{"compound": "the reaction CCO* → CO* + C* on Mo(321)", "method": "RPBE//rev-vdW-DF2", "remark": "not checked against measurements", "reaction energy for separately adsorbed reactants and products [eV]": 0.00}
{"compound": "bare Ru(0001) slab", "system": "reaction HfCp2Cl2 → Hf(C5H5)2Cl* + Cl* (HfCp2Cl2 = dichlorobis(cyclopentadienyl)hafnium) at a full inhibitor layer of acetic acid (bound by AcOH → C2H3O2* + ½ H2; 7.6 per nm²), less one molecule per cell,, lateral cell area: 1.57 nm²", "method": "rev-vdW-DF2//r2SCAN+rVV10", "remark": "not checked against measurements; a product has no bond to the surface, and might desorb", "ΔEr for forming the adsorbed products from the non-interacting reactants [eV]": 0.08}